According to revPBE, Ga2InO6Sc [R3] (remark: doubtful: it includes the strain energy of another functional's geometry) has an E_mix (ref. GaInO3 and GaScO3, both R-3) of 4.451 meV atom⁻¹.